{"compound": "ScY3O", "space_group": "Pm-3m", "method": "r²SCAN", "C11 [GPa]": 93.8, "C12 [GPa]": 51.8, "C44 [GPa]": 54.9}
{"compound": "ordered FeTe0.5Se1.5", "space_group": "Pm", "method": "r²SCAN", "C46 [GPa]": -0.8}
{"compound": "HfGeSe", "space_group": "P4/nmm", "method": "r²SCAN", "C11 [GPa]": 219, "C12 [GPa]": 67.2, "C13 [GPa]": 77.6, "C33 [GPa]": 178, "C44 [GPa]": 83.2, "C66 [GPa]": 108}
{"compound": "Ba2Ag2Sn", "space_group": "C2/c", "method": "r²SCAN", "C46 [GPa]": -0.6}
{"compound": "La4PS3", "space_group": "Pm-3m", "method": "r2SCAN+rVV10", "C11 [GPa]": 206, "C12 [GPa]": 25.4, "C44 [GPa]": 29.6}
{"compound": "alpha-ZrBaF6", "method": "r²SCAN", "C44 [GPa]": 17.5, "C55 [GPa]": 27.2, "C66 [GPa]": 28.9, "C15 [GPa]": -13.1, "C25 [GPa]": 2.9, "C35 [GPa]": -1.0}
{"compound": "VO2", "space_group": "C2/c", "method": "r2SCAN+U", "C44 [GPa]": 73.3, "C55 [GPa]": 61.8, "C66 [GPa]": 51.0, "C15 [GPa]": 5.5, "C25 [GPa]": 2.4, "C35 [GPa]": 2.3}
{"compound": "Ga2NiCo", "space_group": "Fm-3m", "method": "r²SCAN", "C11 [GPa]": 236, "C12 [GPa]": 140, "C44 [GPa]": 107}
{"compound": "Cu4Sr3Ge4", "space_group": "Immm", "method": "r²SCAN", "C44 [GPa]": 39.0, "C55 [GPa]": 36.7, "C66 [GPa]": 33.3}
{"compound": "Sc6As2PSe3", "space_group": "C2/m", "method": "r²SCAN", "C46 [GPa]": -7.9}
{"compound": "GaNi5Fe6", "space_group": "Immm", "method": "r²SCAN", "C11 [GPa]": 244, "C12 [GPa]": 133, "C13 [GPa]": 187, "C22 [GPa]": 270, "C23 [GPa]": 149, "C33 [GPa]": 230}
{"compound": "ZnSc3O", "space_group": "C2/m", "method": "r²SCAN", "C46 [GPa]": -9.4}